Task: estimate the mBJ result for LiMg₆InO₈ (space group P4/mmm, #123) (remark: doubtful).
Answer: hole conductivity effective mass (directional harmonic mean) 1.918 mₑ

Task: estimate the DFT (PBE) result for MnFeGe4 (space group I422).
Answer: near-Fermi-level density of states (DOS, window half-width ≈ 0.2 eV) 0.532 states/eV per atom, spin polarization P close to the Fermi level -23.84 % and largest local magnetic moment (spin contribution) 1.379 μB

Q: What does DFT (PBEsol) give for LiBiO3 (space group R-3c)?
A: The elastic stiffness constant C33 is 167.9 GPa and the elastic stiffness constant C44 is 79.64 GPa.

Q: What does PET-MAD-S 1.6 (machine-learned potential) give for YGa₂N₃ (space group P3̄m1, #164)?
A: The elastic stiffness constant C44 is 92.50 GPa, the ν_H is 0.303, the speed of sound (longitudinal, polycrystalline) is 7.047 km s⁻¹, the aggregate shear-wave velocity V_S is 3.749 km s⁻¹ and the elastic-constant Debye temperature T_D is 560.0 K.

Q: What does CHGNet 0.3.0 (machine-learned potential) give for PbFCl-type BaFBr?
A: The lowest zone-center optical phonon frequency (negative if imaginary) is 64.04 cm-1.

Q: What does DFT (PBEsol) give for Sc₂OSeTe (space group Cm, #8) (remark: doubtful: the cells may differ in a second way, such as a distortion that only some of them made, so their differences needn't come from the stated change)?
A: The ρ_calc is 5.252 g/cm3, the average nearest-neighbor distance is 2.439 Å, the cell parameter a is 6.322 Å, the cell length b is 10.97 Å, the c lattice constant is 8.810 Å and the β angle of the conventional unit cell is 104.0 deg.

Q: What does r²SCAN+rVV10 give for Sc₂Ge₂S₅ (space group P3̄m1, #164)?
A: The atomic volume is 21 Å³/atom.

Q: What does WC give for Mg₂CdZn₃Se₆ (space group P3m1, #156)?
A: The electron band mass is 0.12 mₑ.